{"formula": "gas-phase dissociative ionization e⁻ + InMe2(vinyl) → InMe(vinyl)⁺ + CH3 + 2 e⁻", "xc": "CCSD(T)//ωB97X-D3(BJ)", "remark": "not checked against measurements", "thermodynamic energy threshold E_thr at 0 K [eV]": 8.67}
{"formula": "the gas-phase ion-pair formation e⁻ + Ni(CO)3(SMe2) → Ni(CO)3⁻ + Me2S⁺ + e⁻", "xc": "B2GP-PLYP-D3(BJ)//ωB97X-D3(BJ)", "remark": "not checked against measurements; spin-contaminated", "thermodynamic energy threshold E_thr at 0 K [eV]": 8.96}
{"formula": "gas-phase EI fragmentation SiH2I2 + e⁻ → [SiHI2]⁺ + H + 2e⁻", "xc": "B2GP-PLYP-D3(BJ)//ωB97X-D3(BJ)", "remark": "not checked against measurements", "thermodynamic energy threshold E_thr at 0 K [eV]": 10.89}
{"formula": "gas-phase dissociative electron attachment e⁻ + BMe2(NHtBu) → BMe2⁻ + NHtBu", "xc": "B2GP-PLYP-D3(BJ)//ωB97X-D3(BJ)", "remark": "not checked against measurements", "thermodynamic energy threshold E_thr at 0 K [eV]": 5.51}
{"formula": "gas-phase EI fragmentation TaOCl3 + e⁻ → [TaOCl2]⁺ + Cl + 2e⁻", "xc": "CCSD(T)//ωB97X-D3(BJ)", "remark": "not checked against measurements", "thermodynamic energy threshold E_thr at 0 K [eV]": 13.51}
{"formula": "the gas-phase ion-pair formation e⁻ + PO(OMe) → P(OMe)⁺ + O⁻ + e⁻", "xc": "CCSD(T)//ωB97X-D3(BJ)", "remark": "not checked against measurements", "thermodynamic energy threshold E_thr at 0 K [eV]": 13.64}
{"formula": "the gas-phase dissociative ionization e⁻ + WO2(NMe2) → WO2 + NMe2⁺ + 2 e⁻", "xc": "PBE0-D3(BJ)//ωB97X-D3(BJ)", "remark": "not checked against measurements; a ground state's spin is unsure; the ion is taken intact, though it has a lower isomer", "thermodynamic energy threshold E_thr at 0 K [eV]": 12.99}
{"formula": "gas-phase EI fragmentation MoO2(OH)2 + e⁻ → [MoO(OH)2]⁺ + O + 2e⁻", "xc": "PBE0-D3(BJ)//ωB97X-D3(BJ)", "remark": "not checked against measurements", "thermodynamic energy threshold E_thr at 0 K [eV]": 14.31}
{"formula": "the gas-phase dissociative ionization e⁻ + Hthd → thd⁺ (rearranged) + H + 2 e⁻", "case": "parent molecule: 2,2,6,6-tetramethyl-3,5-heptanedione (enol), thd: the neutral radical of the 2,2,6,6-tetramethyl-3,5-heptanedionato ligand", "xc": "r2SCAN-D4//ωB97X-D3(BJ)", "thermodynamic energy threshold E_thr at 0 K [eV]": 10.14}
{"formula": "gas-phase dissociative ionization e⁻ + GeMe3I → GeMe3⁺ + I + 2 e⁻", "xc": "PBE0-D3(BJ)//ωB97X-D3(BJ)", "remark": "not checked against measurements", "thermodynamic energy threshold E_thr at 0 K [eV]": 9.47}
{"formula": "reaction YO(OH)(g) + e⁻ → YO⁺(g) + OH(g) + 2e⁻", "xc": "PBE0-D3(BJ)//ωB97X-D3(BJ)", "remark": "not checked against measurements", "thermodynamic energy threshold E_thr at 0 K [eV]": 10.58}
{"formula": "the gas-phase dissociative electron attachment e⁻ + AlMe(SiMe3) → Al(SiMe3) + CH3⁻", "xc": "PBE0-D3(BJ)//ωB97X-D3(BJ)", "remark": "not checked against measurements", "thermodynamic energy threshold E_thr at 0 K [eV]": 2.39}
{"formula": "GeI3⁻ + I dissociation channel of electron attachment to an isolated GeI4 molecule", "xc": "B2GP-PLYP-D3(BJ)//ωB97X-D3(BJ)", "remark": "not checked against measurements", "thermodynamic energy threshold E_thr at 0 K [eV]": -1.36}
{"formula": "gas-phase ion-pair formation e⁻ + HNsBu2 → CH3CHNHCH(CH3)CH2CH3⁺ + C2H5⁻ + e⁻", "case": "parent molecule: di-sec-butylamine", "xc": "PBE0-D3(BJ)//ωB97X-D3(BJ)", "remark": "not checked against measurements", "thermodynamic energy threshold E_thr at 0 K [eV]": 8.67}
{"formula": "gas-phase dissociative ionization e⁻ + Si(OMe)2 → Si(OMe)⁺ + OCH3 + 2 e⁻", "xc": "r2SCAN-D4//ωB97X-D3(BJ)", "remark": "not checked against measurements", "thermodynamic energy threshold E_thr at 0 K [eV]": 10.90}
{"formula": "reaction AsCl2(NCO)(g) + e⁻ → AsCl2(g) + NCO⁺(g) + 2e⁻", "xc": "PBE0-D3(BJ)//ωB97X-D3(BJ)", "remark": "not checked against measurements", "thermodynamic energy threshold E_thr at 0 K [eV]": 14.94}